DFT results

Task: estimate the r2SCAN+rVV10 result for AgMgGaSe3 (C222).
Answer: shear modulus 17 GPa and Young's modulus 47 GPa

Q: What does DFT-r2SCAN give for BaPd2Zn2 (Fddd)?
A: The shear modulus is 10 GPa and the Young's modulus is 28 GPa.